First-principles data

formula; symmetry; case; functional; remark; result
W; Im-3m; Rh on W's site at the ⟨100⟩ edge dislocation, Burgers vector ⟨100⟩, line along ⟨011⟩, glide plane (011), one defect per 8.9 Å of line; DFT (PBEsol); -; "bulk value of the shortest Rh bond length 2.75 Å; net charge on the rhodium atom from Löwdin population analysis, in the bulk 0.23 e"
an extra Rh atom in organosilicate glass (SiCOH) with CH2 as a quarter of its bridges; -; charge +3, mean over cells' lowest sites; DFT (r2SCAN); "this method missed its lab check; the glass is a bond-switching model"; d_min(Rh–X), X = any neighbouring atom 2.04 Å
interstitially incorporated Rh in amorphous Al3O3N; -; charge state q = +3, lowest-energy site per supercell, averaged over supercells; DFT (r2SCAN); "this method missed its lab check; a learned potential made the glass"; d_min(Rh–X), X = any neighbouring atom 1.90 Å
interstitially incorporated Rh in amorphous SrTiO3; -; charge state q = +2, lowest-energy site per supercell, averaged over supercells; DFT (r2SCAN); "this method missed its lab check; a learned potential made the glass"; d_min(Rh–X), X = any neighbouring atom 1.98 Å
an extra Rh atom in amorphous CaMgSi2O6; -; charge +1, mean over cells' lowest sites; DFT (r2SCAN); "this method missed its lab check; a learned potential made the glass"; d_min(Rh–X), X = any neighbouring atom 2.09 Å
interstitially incorporated Rh in amorphous TiSi2O6; -; charge state q = +3, lowest-energy site per supercell, averaged over supercells; DFT (r2SCAN); "this method missed its lab check; a learned potential made the glass"; d_min(Rh–X), X = any neighbouring atom 1.95 Å